Computed values

| crystal | symmetry | case | method | remark | isotropic ¹⁷O hyperfine coupling a [MHz] | axial ¹⁷O hyperfine coupling b (A∥ = a + 2b) [MHz] | quadrupole coupling eQVzz/h of ¹⁷O [MHz] | field-gradient asymmetry η | net spin on the atom (in its Voronoi cell) [electrons] | net s spin on the atom (in its PAW sphere) [electrons] |
|---|---|---|---|---|---|---|---|---|---|---|
| α-quartz silica | P3_221 | O vacancy adjacent to Ge incorporated on the Si sublattice, charge -1, spin 1/2, about C1 symmetry, nucleus: O with 1 Si at 1.57 Å and 1 Ge at 1.87 Å, 1.87 Å from the atom with the most spin | HSE06 | a lower, rearranged state exists | -149 | -13.3 | -5.08 | 0.36 | 0.097 | 0.016 |